crystal  method  remark  result
single Cl atom adsorbed on bare Si(100) in the p(2×2) asymmetric-dimer reconstruction  rev-vdW-DF2  the same calculation in r2SCAN+rVV10 missed its lab check on barriers; the search for paths was incomplete  E_a for hopping along the fast-diffusion direction 1.109 eV; second-lowest directional hopping barrier for surface diffusion 1.216 eV
isolated Hf adatom on the bare MgO(100) surface  HSE06//r2SCAN+rVV10  the same calculation in r2SCAN+rVV10 missed its lab check on barriers; assumes that the spin changes freely along the path  E_a for hopping along the fast-diffusion direction 0.753 eV
isolated Sn adatom on the bare TiC(100) surface  r2SCAN+rVV10  this method missed its lab check on barriers  E_a for hopping along the fast-diffusion direction 0.072 eV
isolated Ta adatom on the bare NiAl(110) surface  rev-vdW-DF2  the same calculation in r2SCAN+rVV10 missed its lab check on barriers  E_a for hopping along the fast-diffusion direction 0.879 eV; second-lowest directional hopping barrier for surface diffusion 1.042 eV